formula & space group & theory & calculated band gap [eV] \\
\hline
Al5 As2 Bi3 & R3m, rhombohedral & optB88-vdW & 0.00 \\